MoBr4···H2O precursor complex on the gas-phase oxidative-addition pathway to MoH(OH)Br4, 2S+1 = 3; PW6B95-D3(BJ)//ωB97X-D3(BJ) (remark: not checked against measurements); H_rel (298 K, separated reactants as zero): -52.3 kJ/mol